Computed values

Cs2SeI4 (space group I4/mmm), -1.2% biaxial strain in the (001) plane | optB88-vdW | theoretical band gap 1.31 eV
NiTeZn (space group P4/nmm, #129) | HSE06 | theoretical band gap 0.00 eV
Mg2CdZn2S5 (space group I-4m2), +3% biaxial strain in the (001) plane, other dimensions held | DD-RSH-CAM | theoretical band gap 3.85 eV
Co4Ga3Mn (space group R-3m, #166) | optB86b-vdW | theoretical band gap 0.00 eV